First-principles data

Task: estimate the scalar-relativistic r²SCAN result for an isolated pair of neutral Cl atoms (lowest electronic state found, classical scattering by the repulsive part of the potential, by centre-of-mass energy) (remark: not checked against measurements).
Answer: σ_m at 100 eV 3.29 Å², σ_m at 300 eV 1.92 Å², σ_m at 1000 eV 0.829 Å² and σ_m at 3000 eV 0.356 Å²

Task: estimate the scalar-relativistic LDA result for an isolated neutral C–Nb atom pair (lowest electronic state found, classical scattering by the repulsive part of the potential, by centre-of-mass energy) (remark: not checked against measurements).
Answer: σ_m at 100 eV 2.38 Å², σ_m at 300 eV 1.43 Å², σ_m at 1000 eV 0.670 Å² and σ_m at 3000 eV 0.292 Å²

Q: What does scalar-relativistic r²SCAN give for an isolated neutral Co–Re atom pair (lowest electronic state found, classical scattering by the repulsive part of the potential, by centre-of-mass energy) (remark: not checked against measurements)?
A: The σ_m at 100 eV is 3.93 Å², the σ_m at 300 eV is 2.63 Å², the σ_m at 1000 eV is 1.55 Å² and the σ_m at 3000 eV is 0.874 Å².

Task: estimate the scalar-relativistic PBE0 result for an isolated neutral B–Hg atom pair (lowest electronic state found, classical scattering by the repulsive part of the potential, by centre-of-mass energy) (remark: not checked against measurements).
Answer: σ_m at 100 eV 2.73 Å², σ_m at 300 eV 1.60 Å², σ_m at 1000 eV 0.773 Å² and σ_m at 3000 eV 0.349 Å²